DFT results

LiCa2NSe (space group P4/mmm) was studied in DD-RSH-CAM, where its theoretical band gap equals 2.3 eV. Within HSE12s, orthorhombic strontium indium gallium silicide (Sr4InGa5Si2) (space group Imm2, orthorhombic) (on the lattice of Ba4InGa5Si2) is found to have a theoretical band gap of 0.0 eV. Within DFT (r2SCAN), Nb3W2Mo (space group P2/m) is found to have a mean distance from the Nb site to its first shell of neighbours of 2.955 Å. Within HSEsol, tetragonal iron cobalt tin germanide (Fe8Co2SnGe) (space group I4/mmm, tetragonal) is found to have a density of states within about 0.4 eV of the Fermi level of 0.358 states/eV per atom, a spin polarisation near the Fermi level of -27.38 % and a largest spin moment on one atom of 3.149 μB. tetragonal Ga2SiS (space group I-42d, tetragonal) (+1% uniaxial strain along [100]) was studied in DFT (PBEsol), where its volume equals 21 Å³ per atom. Within DFT (r2SCAN), orthorhombic niobium molybdenum silicide (Nb2Mo3Si) (space group Cmmm, orthorhombic) is found to have a density of 8.783 g/cm³, a mean distance to the nearest neighbour of 2.705 Å, a lattice constant a of 4.354 Å, a lattice constant b of 13.23 Å, a lattice constant c of 3.293 Å and a mean distance from Nb to its 14 nearest neighbours of 2.935 Å. tetragonal Ti-Rh compound Ti2Rh (space group I4/mmm, tetragonal) was studied in hybrid DFT (HSE06) (remark: without LO-TO splitting), where its highest zone-center phonon frequency equals 372 cm⁻¹. tetragonal InAsS4 (space group I-4, tetragonal) was studied in DFT (PBEsol), where its bulk modulus equals 18 GPa.